Calculated properties

Ge3Sb2O9 (space group P63/m) by HSE06+D3 => calculated band gap 4.55 eV
MnFe5Al6 (space group Cmmm), (132) face by DFT (r2SCAN) => work function 4.70 eV
CuHg2InS4 (space group I-4), temperature: 300 by Boltzmann equation in the hybrid HSE06 => mean lattice thermal conductivity at 300 K by the Boltzmann equation in HSE06 1.69 W/(m K), lattice thermal conductivity in its worst direction at 300 K by the Boltzmann equation in HSE06 1.64 W/(m K), ratio of the best direction's lattice thermal conductivity to the worst's at 300 K by the Boltzmann equation in HSE06 1.05, mean width of the phonons, as a share of their frequency, in HSE06 at 300 K 3.7 %, share of the lattice thermal conductivity that is tunnelling between modes in HSE06 at 300 K 6.53 %
BaSiO3 (space group P212121) by DFT (r2SCAN) => shear modulus 31 GPa, Young's modulus 80 GPa
Sc3P2 (space group Pnma) by DFT (r2SCAN) => resistivity at 300 K of a square wire 8 nm wide in r2SCAN, with any correction for spin-orbit coupling 48.1 μΩ cm, Drude lifetime of the electrons at 300 K in r2SCAN, with any correction for spin-orbit coupling 19.0 fs, phonon-limited resistivity at 77 K by Ziman's formula in r2SCAN, with any correction for spin-orbit coupling 6.89 μΩ cm, plasma energy in r2SCAN, with any correction for spin-orbit coupling 1.97 eV, rise of the phonon-limited resistivity with temperature at 300 K in r2SCAN, with any correction for spin-orbit coupling 0.390 % per K, ratio of the highest to the lowest resistivity by direction 3.89
CaTi2N3 (space group Immm) by r2SCAN+DMFT at 600 K with no U on the anions, paramagnetic, from the conductivity under 0.5 eV => plasma energy of the conductivity under 0.5 eV by DMFT 2.76 eV
Rb2MnF5 (space group P4/mmm) by DFT (r2SCAN) => volume 19.0 Å³ per atom
lithium hydroxide (space group P4/nmm), (001) face by r2SCAN+rVV10 => ionization potential 5.22 eV
Hf2Ti3C4 (space group C2/m) by DFT (r2SCAN) => bulk modulus 203 GPa
BaLaBi (space group I4/mmm), (001) face by r2SCAN+rVV10 => surface energy 0.35 J/m²
Nd4N2Cl3 (space group P-3m1) by vdW-DF3-opt2 => volume 21.4 Å³ per atom
Dy2O2(CO3) (space group Cmcm) by Boltzmann equation in the hybrid HSE06 => share of the lattice thermal conductivity that is tunnelling between modes at 300 K by the Boltzmann equation in HSE06 11.21 %, ratio of the best direction's lattice thermal conductivity to the worst's at 300 K by the Boltzmann equation in HSE06 1.14, lattice thermal conductivity in its worst direction at 300 K by the Boltzmann equation in HSE06 2.93 W/(m K), mean width of the phonons, as a share of their frequency, at 300 K by the Boltzmann equation in HSE06 5.09 %, mean lattice thermal conductivity at 300 K by the Boltzmann equation in HSE06 3.18 W/(m K), mean lattice thermal conductivity in HSE06 at 300 K in grains of 20 nm 1.84 W/(m K)
Rb2TiTeO6 (space group R3), temperature: 300, carriers: holes, doping: 19 by DFT (r2SCAN) => longitudinal modulus, as AMSET was given it 116 GPa
ordered GaTe0.5S0.5 (space group P3m1) by vdW-DF-cx => formation energy -0.28 eV per atom
Sr7HfN6 (space group Pbcn) by an optimally tuned hybrid (PBE-based, with a spin-orbit correction) => calculated excess of the least direct gap over the band gap, by the optimally tuned hybrid 0.00 eV
U2Ru3P (space group R-3m) by DFT (r2SCAN) => formation energy -0.63 eV per atom
Na8Ag3 (space group R-3m) by r2SCAN+rVV10, from the optical spectrum => plasma energy of the free electrons 4.68 eV
Zn5In2S8 (space group P2) by hybrid DFT (HSE06) => calculated band gap 2.67 eV [measured: Zn5In2S8 (hexagonal): band gap = 2.84 eV]
ZrNiIr (space group Imma), (110) surface, no spin by DFT (r2SCAN) => work function 4.01 eV
CuAu-ordered Ga0.5Al0.5As (space group P-4m2) by DFT (r2SCAN) => volume 22.8 Å³ per atom
ZrWO4 (space group I4_1/amd) by DFT (r2SCAN) => volume 10.5 Å³ per atom
CaZn2P2 (space group P-3m1) by hybrid DFT (HSE06) => calculated least direct gap 1.94 eV
SnV3O8 (space group P1), temperature: 300, mass of: Sn, mass: 50.9 by Boltzmann equation in the hybrid HSE06, with Sn's mass set to 50.9 (remark: without scattering by spins) => mean lattice thermal conductivity at 300 K by the Boltzmann equation in HSE06, with one element's mass changed 10.63 W/(m K), lattice thermal conductivity in its best direction at 300 K by the Boltzmann equation in HSE06, with one element's mass changed 12.27 W/(m K), lattice thermal conductivity in its worst direction at 300 K by the Boltzmann equation in HSE06, with one element's mass changed 7.83 W/(m K), ratio of the best direction's lattice thermal conductivity to the worst's at 300 K by the Boltzmann equation in HSE06, with one element's mass changed 1.57, mean lattice thermal conductivity with one isotope of each element at 300 K by the Boltzmann equation in HSE06, with one element's mass changed 10.65 W/(m K), lattice thermal conductivity along a at 300 K by the Boltzmann equation in HSE06, with one element's mass changed 10.70 W/(m K)
BaPdGe2 (space group Cmcm), (131) face by DFT (r2SCAN) => work function 3.20 eV
HgZnSeS (space group R3m), temperature: 300, mass of: Se, mass: 32.1 by Boltzmann equation in r2SCAN+rVV10, with Se's mass set to 32.1 => mean lattice thermal conductivity at 300 K by the Boltzmann equation in r2SCAN, with one element's mass changed 1.74 W/(m K), lattice thermal conductivity in its best direction at 300 K by the Boltzmann equation in r2SCAN, with one element's mass changed 2.12 W/(m K), lattice thermal conductivity in its worst direction at 300 K by the Boltzmann equation in r2SCAN, with one element's mass changed 0.99 W/(m K), ratio of the best direction's lattice thermal conductivity to the worst's at 300 K by the Boltzmann equation in r2SCAN, with one element's mass changed 2.14, mean lattice thermal conductivity with one isotope of each element at 300 K by the Boltzmann equation in r2SCAN, with one element's mass changed 1.79 W/(m K), mean width of the phonons, as a share of their frequency, at 300 K by the Boltzmann equation in r2SCAN, with one element's mass changed 4.70 %
Bi2FeGaO6 (space group P1) by PBEsol+DMFT at 600 K with no U on the anions, paramagnetic, at long wavelengths => long-wave refractive index by DMFT 2.40
ZnInAsSe (space group R3m) by AMSET without the carriers' screening of phonons (r2SCAN's bands fitted to HSE06's, with spin-orbit coupling) => mobility of electrons at 900 K by AMSET 251 cm²/(V s), peak power factor with electrons at 900 K by AMSET 6.8 μW/(cm K²), Seebeck coefficient with 10¹⁹ electrons per cm³ at 900 K by AMSET -153 μV/K, peak figure of merit with electrons at 900 K for an assumed lattice 0.45, mobility of electrons at 900 K by AMSET along the second-best axis 265 cm²/(V s), rate at which polar phonons scatter electrons in the pure crystal at 900 K 61.4 per ps
CsPd2O3 (space group R-3m), temperature: 300, grain: 20 by Boltzmann equation in PBEsol => mean lattice thermal conductivity at 300 K by the Boltzmann equation in PBEsol 5.60 W/(m K), lattice thermal conductivity in its worst direction at 300 K by the Boltzmann equation in PBEsol 1.55 W/(m K), ratio of the best direction's lattice thermal conductivity to the worst's at 300 K by the Boltzmann equation in PBEsol 4.92, mean width of the phonons, as a share of their frequency, at 300 K by the Boltzmann equation in PBEsol 1.32 %, share of the lattice thermal conductivity that is tunnelling between modes at 300 K by the Boltzmann equation in PBEsol 6.24 %, mean lattice thermal conductivity in grains of 20 nm at 300 K by the Boltzmann equation in PBEsol 3.11 W/(m K)
Ti3Bi (space group Cmcm), (001) face by DFT (r2SCAN) => surface energy 1.19 J/m²
La2Ni5C3 (space group P4/mbm) by DFT (r2SCAN) (remark: only rough, in a semimetal) => ratio of the second-greatest to the greatest of the three principal plasma energies 1
BeHCl (space group Cmc21) by HSE06+D3 => net magnetic moment 0.00 μB per atom
diamond-cubic Ge (space group Fd-3m) by hybrid DFT (HSE06) => complexity factor of the electrons in HSE06 10.0, electron mass in HSE06, in the lightest direction 0.12 mₑ, electron mass in HSE06, in the heaviest direction 0.12 mₑ, least vertical distance from the electrons' band to the next, near its edge, in HSE06 2.21 eV, assured complexity factor of the electrons in HSE06 1, assured density-of-states mass of the electrons in HSE06 0.06 mₑ